According to PET-OMat-S (machine-learned potential), Ti5W3C2N2 in C2 (remark: without LO-TO splitting) has a highest optical phonon frequency at Γ of 748 cm-1.
According to DFT-PBEsol, AlLa2MnO6 in No. 148 (remark: without LO-TO splitting) has a highest optical phonon frequency at Γ of 710 cm-1.
At the DFT-r2SCAN level, Ga3Y in No. 221 (remark: without LO-TO splitting) shows a highest optical phonon frequency at Γ of 212 cm-1.
According to MACE-MPA-0 (machine-learned potential), CdPbSSe in No. 8 (remark: without LO-TO splitting) has a highest optical phonon frequency at Γ of 238 cm-1.